Calculated properties

| Crystal | Space group | Method | Remark | Result |
|---|---|---|---|---|
| interface of GaN with In₀.₃₁₂₅Al₀.₄₃₇₅Ga₀.₂₅N grown on ZnO(0001) | - | HSE06 + SOC | - | calculated bandgap of GaN 3.04 eV |
| interface between Ir (001) and bismite-structured Bi₂O₃ (−101) | - | r2SCAN+rVV10 with HSE06 band edges | - | n-type Schottky barrier height 1.80 eV |
| monoclinic LaTaO₄ (001) on a tetragonal NiF₂ (100) substrate | - | r2SCAN+rVV10 with HSE06 band edges | - | valence band offset ΔEv (positive if lower in NiF₂) -0.561 eV; conduction band offset ΔEc (positive if lower in NiF₂) -1.55 eV |
| cubic HoTe (100)/tetragonal AlGaAs₂ (100) [zincblende (110)] | - | r2SCAN+rVV10 | this method failed a lab check: work of separation | work of separation 0.975 J m-2 |
| SnIn₂ZnO₆ | R3 | TASK | - | calculated difference between the minimum direct gap and the fundamental gap with the TASK functional 0.06 eV |
| cubic Cu (111)/hexagonal Zr₂InN (10-10), fit 3 | - | r2SCAN+rVV10 | - | work of separation 1.90 J m-2; shortest distance across the interface 2.54 Å; contact potential difference 1.18 eV |
| V₅Si₃ on Ge (110) | - | DFT-r2SCAN | - | interfacial energy per unit area (γ_int) 1.47 J m-2 |
| cubic LiZnN (110) on a cubic BaSnO₃ (110) substrate | - | r2SCAN+rVV10 with HSE06 band edges | - | valence band offset ΔEv (positive if lower in BaSnO₃) 2.13 eV; conduction band offset ΔEc (positive if lower in BaSnO₃) 1.45 eV |
| interface of ZnCdSe (Zn content 56.25%) with Hg₀.₁₈₇₅Zn₀.₅Cd₀.₃₁₂₅Se grown on Zn₀.₆₂₅Cd₀.₃₇₅Se(001) | - | HSE06 + SOC | - | conduction band offset ΔEc (positive if lower in Zn₀.₅₆₂₅Cd₀.₄₃₇₅Se) -0.322 eV; valence band offset ΔEv (positive if lower in Hg₀.₁₈₇₅Zn₀.₅Cd₀.₃₁₂₅Se) -0.117 eV; calculated bandgap of Zn₀.₅₆₂₅Cd₀.₄₃₇₅Se 1.80 eV; calculated bandgap of Hg₀.₁₈₇₅Zn₀.₅Cd₀.₃₁₂₅Se 1.36 eV |
| cubic V (100)/hexagonal AlN (10-10) | - | r2SCAN+rVV10 | this method failed a lab check: work of separation | work of separation 2.79 J m-2 |
| bilayer In2Se5 | - | r2SCAN+rVV10 | this method failed a lab check: work of separation | work of separation 0.323 J m-2 |
| NiScP | Pnma | DFT-r2SCAN | - | E_form -1.28 eV/atom |
| interface between TiN (001) and In₂O₃ (01−12) (corundum type) | - | r2SCAN+rVV10 | this method failed a lab check: a work of adhesion's change between two substrates | work of separation 1.88 J m-2; effective work of adhesion min(W_sep, 2γ_metal) 1.88 J m-2; Young contact angle θY 86.9 ° |
| rhombohedral NaInS₂ (10-14)/orthorhombic Ba₃GeO (010) | - | r2SCAN+rVV10 | - | work of separation 0.664 J m-2; shortest distance across the interface 2.09 Å; interface dipole 1.65 eV |
| I4/mmm TiAl3(001) on Cmcm La3TaO7(100) | - | r2SCAN+rVV10 | - | shortest distance across the interface 1.83 Å |
| Fm-3m Na2S(111) on P63/mmc MoTe2(0001) | - | r2SCAN+rVV10 | - | work of separation 0.253 J m-2; shortest distance across the interface 3.18 Å; interface dipole -0.690 eV |
| orthorhombic SrZnO₂ (001) on a cubic BP (111)B substrate | - | r2SCAN+rVV10 with HSE06 band edges | - | valence band offset ΔEv (positive if lower in BP) -2.68 eV; conduction band offset ΔEc (positive if lower in BP) -0.777 eV |
| trigonal InSiTe₃ (0001) on an orthorhombic Y₃TaO₇ (110) substrate | - | r2SCAN+rVV10 with HSE06 band edges | - | valence band offset ΔEv (positive if lower in Y₃TaO₇) 1.92 eV; conduction band offset ΔEc (positive if lower in Y₃TaO₇) -2.28 eV |
| rhombohedral Ba₃P₂O₈ (01-15)/monoclinic AlGa₃N₄ (010) [wurtzite (11-20)] | - | r2SCAN+rVV10 | - | work of separation 0.952 J m-2; shortest distance across the interface 1.82 Å; interface dipole -1.22 eV |
| Re₃Ge₇ | Cmcm | DFT-r2SCAN | - | volume 16.1 Å³/atom |
| amorphous Zr₀.₆Ba₀.₄O₁.₆ deposited on 4H-SiC | - | DFT-r2SCAN | a learned potential made the glass | gate dielectric density 4.97 g/cm^3; gate dielectric optical permittivity ε_opt 3.67 |
| amorphous Y₀.₆La₀.₄O₁.₅ deposited on GaN | - | r2SCAN with hybrid band edges | a learned potential made the glass | valence band discontinuity (hole barrier) 0.632 eV |
| trigonal PtSe₂ (0001)/cubic CaF₂ (111) interface | - | r2SCAN+rVV10 with HSE06 band edges | this method failed a lab check: a barrier's change between two metals on one substrate | n-type Schottky barrier height 4.98 eV; p-type Schottky barrier height 4.51 eV |
| cubic BeTe (111)B on a tetragonal CaGeN₂ (110) substrate, fit 2 | - | r2SCAN+rVV10 with HSE06 band edges | - | valence band offset ΔEv (positive if lower in CaGeN₂) 1.37 eV; conduction band offset ΔEc (positive if lower in CaGeN₂) -0.254 eV |
| HfO₂ (011) (Pbca)/monoclinic Nb₂O₅ (100) | - | r2SCAN+rVV10 | - | work of separation 1.93 J m-2; shortest distance across the interface 2.00 Å; interface dipole -0.757 eV |
| Au(001) on Zr-ended CaZrO3(010) (orthorhombic perovskite structure) | - | r2SCAN+rVV10 | - | interlayer distance at the interface 2.19 Å |
| tetragonal MoSi₂ (110)/trigonal ZrTe₂ (0001) | - | r2SCAN+rVV10 | - | work of separation 0.900 J m-2; shortest distance across the interface 2.76 Å; contact potential difference -0.824 eV |
| cubic Au (110)/orthorhombic Sr₃GeO (100) | - | r2SCAN+rVV10 | this method failed a lab check: work of separation | work of separation 2.35 J m-2 |
| monoclinic Ta₂O₅ (100)/monoclinic HfZrO₄ (10-2) [ferroelectric hafnia (210)] | - | r2SCAN+rVV10 | - | work of separation 2.01 J m-2; shortest distance across the interface 2.01 Å; interface dipole 0.727 eV |
| cubic LaS (100)/orthorhombic FeP₂ (101) | - | r2SCAN+rVV10 | this method failed a lab check: work of separation | work of separation 2.44 J m-2 |
| cubic Cu (111)/cubic Li₂AgSb (110) | - | r2SCAN+rVV10 | - | shortest distance across the interface 2.44 Å; interface dipole 1.06 eV |
| P21/c MoO2(10-1) on R-3c Ga2O3(01-12) | - | r2SCAN+rVV10 | - | shortest distance across the interface 1.87 Å; interface dipole 2.40 eV |